Calculated properties

crystal; case; theory; remark; leaving-group distance d(Zn–O_lg) at the attacked Zn [angstrom]; Zn–H distance (attacked atom to the molecule's attacking atom) [angstrom]; H–H separation between the attacking and transferring atoms of the molecule [angstrom]; interatomic distance between the departing O and the migrating H [angstrom]
a-ZnSnO3; reaction Zn-O + H2 → Zn-H + H-O of one molecule with one Zn-O bond, bond length 2.06 Å (representative site), attacked Zn bonded to 5 O, leaving O bonded to 2 Sn and 2 Zn, angles to the bond 104°, 109° and 110°, precursor state with the molecule alongside; r²SCAN+rVV10; a learned potential made the glass; 2.06; 2.16; 0.75; 2.34